First-principles data

According to r²SCAN, the chalcopyrite BeGeP2(101) surface (outermost layer a half layer of P, subsurface Be) has a depth of empty surface states below the conduction band minimum of 0.23 eV and a directionally averaged tensile surface stress of 3.1 N/m. According to r²SCAN, P4RuSi4 in P1 has a formation energy from the elements of -0.41 eV/atom. At the r2SCAN with HSE06 band edges level, C_N in Mo2N7Sr5 in P-1 (Wyckoff position 2i (0.03, 0.55, 0.82), at the chemical potential limit that most favours the defect) shows a formation energy (E_F = E_g/2) of 0.94 eV. According to r2SCAN with HSE06 band edges, v_Y in O4SrY2 in Cmcm (at the allowed chemical potentials that minimize its formation energy) has a formation energy at the VBM for charge state +3 of 2.55 eV, a formation energy at the VBM for charge state +2 of 2.92 eV, a formation energy at the VBM for charge state +1 of 3.85 eV, a formation energy at the VBM for charge state 0 of 4.78 eV, a formation energy at the VBM for charge state -2 of 7.16 eV and a formation energy at the VBM for charge state -3 of 9.17 eV. According to r²SCAN, the AlB2Co2(010) surface in Cmmm (outermost layer a half layer of Al, subsurface Co) has a work function φ of 4.55 eV. According to r2SCAN with HSE06 band edges, Mg_Ga in Al2GaP3 in Cc (at the allowed chemical potentials that minimize its formation energy) has a formation energy (E_F = E_g/2) of 0.66 eV. At the r2SCAN with HSE06 band edges level, v_In in GaInO3 in R-3 (remark: further charges may be stable) shows an unpaired-electron count n_unp at a net charge of +2 of 1, an unpaired-electron count n_unp at a net charge of +1 of 2, an unpaired-electron count n_unp at a net charge of -2 of 1 and an unpaired-electron count n_unp at a net charge of -3 of 0.00. At the r2SCAN+rVV10 level, the C20H12FeN8Pd(001) surface in P-1 (outermost layer C2N2, subsurface FePd, from the bulk band edges) shows an ionization energy of 5.69 eV. According to r²SCAN, As2KO8Pa in P-3m1 has a theoretical min. direct gap of 2.93 eV and a theoretical SOC-corrected band gap of 2.80 eV. At the r²SCAN level, the random-alloy phase of Cu2Hg0.25Mn0.75GeS4 in Pmn2_1 shows a mean separation between nearest-neighbor mercury and sulfur atoms of 2.55 Å and a mean separation between nearest-neighbor manganese and sulfur atoms of 2.42 Å. According to r²SCAN, the CuMg4Y(100) surface in Cmmm (outermost layer 2 Mg, subsurface 2 Mg, Y, 2 Cu and 2 Mg) has a specific surface energy of 0.99 J/m2. According to HSE06, Se on P's site in HgP2 in P43212 (site 8b at 0.02 0.02 0.63) has an ε(+/−) − E_v of 1.44 eV and an E_c − ε(+/−) of 0.37 eV.